Computed values

formula  space group  case  functional  remark  result
adsorbed CH2C(CH2)CHO on Ru(0001)  -  -  rev-vdW-DF2  -  total net Bader charge summed over the adsorbate atoms -0.78 e; work function change upon adsorption at one adsorbate per 1.02 nm² -0.48 eV; highest adsorbate normal-mode frequency (harmonic approximation) 3068 cm^-1
monoclinic HfO2  P21/c  W on Hf's site  DFT-HSE06  a further charge may be stable  highest stable defect charge state 2 e
AlN (wurtzite), Mg content 25% and Hf content 25% of cation sites  -  relaxed lattice parameters and positions (zero stress), one Al24Mg12Hf12N48 SQS, no configurational averaging  DFT-r2SCAN  not checked against measurements  a-axis length 3.320 Å; unit-cell dimension along the c axis 5.021 Å
clean W(110)  -  reaction Hf(NMe2)4 → Hf(NMe2)3* + NMe2* (Hf(NMe2)4 = tetrakis(dimethylamido)hafnium) at a full inhibitor layer of (diethylamino)trimethylsilane (bound by SiMe3(NEt2) → SiC7H18N* + ½ H2; 2.0 per nm²), 1.48 nm² supercell, gas pressure 10 Pa  transition-state theory on rev-vdW-DF2//r2SCAN+rVV10  not checked against measurements; an unconfirmed saddle; its electronic state is in doubt; other bonds change too; the inhibitors move aside, over an unknown barrier; with estimated vibrations  log10 of the first-order rate constant for reaction of the adsorbed species, in s⁻¹, at 250 °C -12.6
non-crystalline InGaZnO4 formed by cooling at 270 kelvin per picosecond  -  Ga atom (neighbours O at 1.79, 1.89, 1.94, 2.06 and 2.11 Å; nearest metal Ga at 2.97 Å; 2.51 Å from the defect) at interstitial H (charge +1; as a hydroxyl; nearest metals Ga at 2.5 Å, Ga at 2.6 Å, Ga at 2.7 Å, In at 2.8 Å and Zn at 2.8 Å)  HSE06 ΔSCF on r2SCAN geometries  not checked against measurements; a learned potential made the glass; without the cell's charged background, about 0.2 eV higher per unit of positive charge  Ga 2p core-level binding energy shift relative to the Ga average in the defect-free film 0.34 eV
SiMe2(NMe2)2 adsorbed on amorphous SiO2 with 4.1 F per nm²  -  molecular adsorbate, areal density 0.69 nm⁻²  ωB97M-V//r2SCAN+rVV10  not checked against measurements; one small patch, and a learned potential made the glass; the surface is metastable, as it has a lower form  adsorption energy (negative if bound) -0.76 eV
Si(100) 2×1 with both atoms of every dimer bearing one Cl  -  etch step (*Si)2GeCl2 + Cl2(g) → (*Si)GeCl3 + *SiCl (Cl2 breaking the Ge-Si back bond; once the site has reacted with 1 Cl2; Ge in place of the reacting Si atom), 1.18 nm² supercell  RPBE//r2SCAN+rVV10  not checked against measurements; includes the strain of a crowded layer  adsorption energy before reaction (negative if bound) 0.09 eV; ΔE from the separated reactants to the product -1.13 eV
one Sb atom on free-standing monolayer 1H-WS2 with one S vacancy in the upper face  -  -  rev-vdW-DF2 on r2SCAN+rVV10 geometries  not checked against measurements  activation energy for passing through the sheet from above, starting from the landing site 7.91 eV; ΔE‡ for upward passage through the sheet, relative to the landing site on the lower face 5.08 eV
3C-silicon carbide  F-43m, no. 216  Zn interstitial defect (Zn(i)), charge state +2, free-carrier scattering neglected, defect concentration 1 × 10²⁰ cm⁻³  HSE06 (partly with r2SCAN force constants) + T-matrix and Boltzmann transport  the same calculation in r2SCAN missed its lab check on dopants that give free carriers; the defect's scattering is probably a little low  average inverse phonon lifetime due to defects at 2 THz 0.57 ns⁻¹; average inverse phonon lifetime due to defects at 3 THz 4.5 ns⁻¹; average inverse phonon lifetime due to defects at 4 THz 31 ns⁻¹; average inverse phonon lifetime due to defects at 6 THz 290 ns⁻¹; average inverse phonon lifetime due to defects at 8 THz 100 ns⁻¹; average inverse phonon lifetime due to defects at 12 THz 140 ns⁻¹
Ta(HI)(NH)* decomposition to Ta(NH)* and HI* over the N-terminated (10-11) facet of epsilon-TaN  -  -  harmonic transition-state theory on optB88-vdW//rev-vdW-DF2  the same calculation in rev-vdW-DF2 missed its lab check on barriers  base-10 logarithm of the forward reaction rate constant in s⁻¹ at 200 °C 5.1; base-10 logarithm of the forward reaction rate constant in s⁻¹ at 300 °C 6.5; base-10 logarithm of the forward reaction rate constant in s⁻¹ at 400 °C 7.5; log10 of the reverse rate coefficient in s⁻¹ per surface site at 300 °C, for unit coverages of the reacting species 4.4
Mo(110) with adsorbed cyclo-CCHCH(O)CHCHCH  -  -  rev-vdW-DF2  some starts fell apart, so it may be short-lived  total net Bader charge summed over the adsorbate atoms -1.91 e; work function change upon adsorption at one adsorbate per 1.12 nm² -0.55 eV; highest adsorbate normal-mode frequency (harmonic approximation) 3048 cm^-1
a free-standing (100) film of 6 cation layers cut from non-polar orthorhombic (Pbcn) Hf0.5Zr0.5O2  -  indexed on a 4.9 × 5.7 × 5.2 Å cell, Hf and Zr in alternate planes, with 1 H2O taken up on each face per 30 Å² cell  one-shot HSE06 on r2SCAN+rVV10 orbitals and geometries  not checked against measurements; sensitive to the arrangement of H; the k-mesh can miss a band edge  electron affinity from the bulk CBM, averaged over both surfaces 1.52 eV
ZB gallium arsenide  -  substitutional P on the Ga site (P(Ga)), in the q = +2 charge state  DFT-r2SCAN  -  4-atom average of the As net atomic charge (Bader) at 2.4 Å from the defect center -0.37 e; 12-atom average of the Ga net atomic charge (Bader) at 4.0 Å from the defect center 0.66 e
Cu (copper)  Fm-3m, no. 225  Ag_Cu at the (111) extrinsic stacking fault  DFT-r2SCAN  -  net atomic charge of Ag from Bader analysis, site nearest the fault plane -0.17 e; d_min(Ag–X) at the site nearest the fault plane, X = any neighboring atom 2.584 Å; Bader charge of Ag far from the fault -0.17 e; nearest-neighbor distance of Ag far from the fault 2.584 Å; ΔV_rel at a site remote from the fault plane 6.3 Å3
gaseous SeH(OMe)  -  name: hydrido(methoxo)selenium  B2GP-PLYP-D3(BJ)//ωB97X-D3(BJ)  not checked against measurements  IP_vert 9.18 eV; ionization energy (adiabatic) 8.61 eV; adiabatic electron affinity EA_ad 0.53 eV; anion VDE 2.32 eV
amorphous InGaZnO_x (In/Ga/Zn molar ratio 1/2/1)  -  O atom (bonded to 3 Ga; 3.52 Å from the defect) at an O vacancy (charge 0; the missing O was bonded to 1 In, 2 Ga and 1 Zn; nearest metals Ga at 1.6 Å, In at 1.7 Å, Ga at 2.1 Å, Zn at 2.5 Å and Zn at 3.6 Å)  LAK on r2SCAN geometries  such values missed their lab check; a learned potential made the glass  ¹⁷O C_Q 5.29 MHz
splitting of chemisorbed AlHF2 into adsorbed AlHF and a fluorine adatom on Al-terminated RuAl(100)  -  -  harmonic transition-state theory on rev-vdW-DF2  this method missed its lab check on barriers  base-10 logarithm of the forward reaction rate constant in s⁻¹ at 200 °C 3.4; base-10 logarithm of the forward reaction rate constant in s⁻¹ at 300 °C 5.1; base-10 logarithm of the forward reaction rate constant in s⁻¹ at 400 °C 6.2; log10 of the reverse rate coefficient in s⁻¹ per surface site at 300 °C, for unit coverages of the reacting species 8.6; log10 of the reactive sticking probability at 300 °C 0.0
Mo3Al  Pm-3n, no. 223  O bound to the Al vacancy, O neighboring 4 Mo, incl. Al vacancy formation, μ_O from H2O with H2 as product, μ_Al from pure Al  PBEsol on rescaled r2SCAN geometries  not checked against measurements  solution energy without ZPE correction 4.55 eV; solution energy with zero-point vibrational energy (ZPVE) evaluated at the r2SCAN level 4.33 eV
gas-phase ion-pair formation e⁻ + W(CO)4(SMe2) → W(CO)4⁻ + Me2S⁺ + e⁻  -  -  B2GP-PLYP-D3(BJ)//ωB97X-D3(BJ)  not checked against measurements  minimum energy thermochemically required for the reaction at 0 K 8.46 eV
free-standing monolayer arsenene (buckled honeycomb)  -  -  rev-vdW-DF2  such values missed their lab check  valence band maximum vs. vacuum -5.49 eV
interstitial Ca atom in hydrogenated amorphous carbon (a-C:H) containing 36 at.% H  -  lowest-energy site per supercell, averaged over supercells  HSE06 on r2SCAN geometries  not checked against measurements; the glass is a bond-switching model; charge or spin leaves the guest in some cells; an electronic state is unsure  (+/0) donor level above the valence band 1.93 eV
reaction 2 RuCl4(g) + 7 SiH4(g) → Ru2Si3(s) + 4 SiCl2(g) + 14 H2(g)  -  -  rev-vdW-DF2  this method missed its lab check, putting depositions too far uphill  ΔE_el for the reaction -8.24 eV; Δ_rG at 200 °C, p_i = 1 bar for every gas -13.70 eV; Δ_rG at 300 °C, p_i = 1 bar for every gas -14.72 eV; Δ_rG at 400 °C, p_i = 1 bar for every gas -15.77 eV
α-beryllium oxide  -  substitutional Ta on the Be site (Ta(Be))  DFT-r2SCAN  the spin is unsure  unpaired-electron count n_unp at a net charge of +3 0.0; unpaired-electron count n_unp at a net charge of +2 1; unpaired-electron count n_unp at a net charge of +1 2; unpaired-electron count n_unp at a net charge of -1 0.0; unpaired-electron count n_unp at a net charge of -3 0.0; unpaired-electron count n_unp at a net charge of -4 1
SiF2I(a) → SiF2(a) + I(a) on the Si-terminated (112) face of the tetragonal polymorph of MoSi2  -  -  harmonic transition-state theory on RPBE//rev-vdW-DF2  further bonds break past the saddle  base-10 logarithm of the forward reaction rate constant in s⁻¹ at 200 °C 3.7; base-10 logarithm of the forward reaction rate constant in s⁻¹ at 300 °C 5.2; base-10 logarithm of the forward reaction rate constant in s⁻¹ at 400 °C 6.3; log10 of the reverse rate coefficient in s⁻¹ per surface site at 300 °C, for unit coverages of the reacting species 3.8
gaseous WO2(NMe2)  -  name: (dimethylamido)dioxotungsten  ωB97M-V//ωB97X-D3(BJ)  not checked against measurements  IP_vert 8.80 eV; ionization energy (adiabatic) 8.24 eV; vertical EA 1.65 eV; adiabatic electron affinity EA_ad 1.80 eV; anion VDE 1.89 eV
Al–N(CH3)2 bond scission in Al(N(CH3)2)(Me-amd)* yielding Al(Me-amd)* + N(CH3)2* on NiAl(110) with Al/Ni termination  -  Me-amd: N,N'-dimethylacetamidinate  rev-vdW-DF2  this method missed its lab check  reaction barrier measured from the adsorbed reactant 1.06 eV
reactant complex of the gas-phase protolysis MoH2Cp2 + CH3OH → MoH(CH3O)Cp2 + H2  -  S = 0  PW6B95-D3(BJ)//ωB97X-D3(BJ)  not checked against measurements  enthalpy at 298 K with respect to the infinitely separated reactants -27.1 kJ mol⁻¹
the reaction dmap* → CH3N(CH3)CH2C(CH3)O* + H* on Ni/Si-terminated NiSi(010) (axes b < a < c)  -  dmap: 1-dimethylamino-2-propoxide  harmonic transition-state theory on RPBE//rev-vdW-DF2  the barrier may be too low, as DFT didn't follow the whole path  base-10 logarithm of the forward reaction rate constant in s⁻¹ at 200 °C 0.6; base-10 logarithm of the forward reaction rate constant in s⁻¹ at 300 °C 2.7; base-10 logarithm of the forward reaction rate constant in s⁻¹ at 400 °C 4.2; log10 of the reverse rate coefficient in s⁻¹ per surface site at 300 °C, for unit coverages of the reacting species 0.9
otherwise H-covered Si(001)-2×1  -  reaction SiH2Cl2(g) → SiH2Cl* + Cl* (dissociative adsorption; SiH2Cl goes to the Ge atom and Cl to the Si atom) at the two atoms of one dimer (bare Si and bare Ge), 2.36 nm² cell  transition-state theory on ωB97M-V//r2SCAN+rVV10  r2SCAN+rVV10 missed its lab check on barriers  common logarithm of the barrier-crossing frequency per free site, in s⁻¹, from the gas at 1 Torr and 400 °C 3.2; common logarithm of the barrier-crossing frequency per free site, in s⁻¹, from the gas at 1 Torr and 600 °C 2.7; common logarithm of the barrier-crossing frequency per free site, in s⁻¹, from the gas at 1 Torr and 800 °C 2.5; common logarithm of the barrier-crossing frequency per free site, in s⁻¹, from the gas at 1 Torr and 1000 °C 2.4; log10 of the rate constant in s⁻¹ from the adsorbed state at 400 °C 10.2; log10 of the rate constant in s⁻¹ from the adsorbed state at 600 °C 10.6
HI_ads + O_ads -> OH_ads + I_ads on IrAl(110) (mixed Al/Ir-terminated)  -  -  rev-vdW-DF2  this method missed its lab check; the top lies below the separated reactants or products  ΔE‡ from the separately adsorbed reactants -0.05 eV
rutile TiO2 with 2 Ti replaced by Al and 1 oxygen vacancy in a supercell of 8 formula units  -  most stable structure found, P1 symmetry, monodomain (101) film epitaxially constrained to RuO2, axes referred to ideal rutile, evaluated at fixed strain and 0 K  DFT (LDA)  the same calculation in r2SCAN+rVV10 missed its lab check; undoped rutile TiO2 comes out much too soft  cross-plane relative permittivity ε_r from the D–E chord between ±1 MV/cm 58.6; out-of-plane induced polarization at 1 MV/cm (stiffer sense) 5.02 μC/cm²; out-of-plane W_st at 1 MV/cm (stiffer field polarity) 2.48 J/cm³
native copper oxide modeled as Cu2O(100) with 5.6 bridging OH nm⁻²  -  reaction O-H* + MoCl5 → O-MoCl4* + HCl at a full inhibitor layer of butanethiol (bound by BuSH + OH* → C4H9S* + H2O; 5.6 per nm²), less one molecule per cell,, surface cell area 1.43 nm²  r2SCAN+rVV10  not checked against measurements  transition-state energy referenced to the reactants at infinite separation -0.59 eV; E_TS − E_IS, with the adsorbed state as initial state (IS) 1.12 eV; transition-state energy difference between the inhibited and uninhibited surfaces (inhibited − uninhibited, each at its best site) 1.65 eV; E(adsorbed products) − E(separated reactants) -0.76 eV; energy of the separated products relative to the separated reactants -0.88 eV